We ran PBEsol on HSE06 geometries on V_{Ga}–V_{N} in wurtzite gallium nitride [P6_3mc] (charge +3, spin 3/2, about Cs symmetry, nucleus: Ga with 4 N at 1.93 to 1.95 Å, 1.93 Å from the atom with the most spin, mean of 2 alike) (remark: a state with opposed spins is lower; the ground state is unsure) and found that its ⁶⁹Ga quadrupole coupling constant is -9.62 MHz and its integrated spin magnetization in the atom's Voronoi volume is 0.000 electrons.

We ran PBEsol on HSE06 geometries on N on O's site next to Sn on Ga's site in InGaZnO4 [P2/m] (Ga and Zn ordered in rows, charge +1, spin 1/2, on the O site with 2 Ga and 2 Zn at a mean 2.03 Å, about C1 symmetry, nucleus: Ga with 4 O at 1.86 to 2.23 Å and 1 N at 1.92 Å, 1.92 Å from the atom with the most spin) and found that its ⁶⁹Ga quadrupole coupling constant is 16.6 MHz and its integrated spin magnetization in the atom's Voronoi volume is -0.006 electrons.

When Ge on Ga's site next to a vacancy of Ga in β-Ga2O3 [C2/m] (charge -1, spin 1/2, on the Ga site with 4 O at a mean 1.84 Å and the Ga site with 4 O at a mean 1.84 Å, about Cs symmetry, nucleus: Ga with 6 O at 1.91 to 2.05 Å, 2.05 Å from the atom with the most spin, mean of 2 alike) is calculated with r2SCAN on HSE06 geometries (remark: this charge is never the stable one), the ⁶⁹Ga quadrupole coupling constant is 11.1 MHz and the integrated spin magnetization in the atom's Voronoi volume is -0.006 electrons.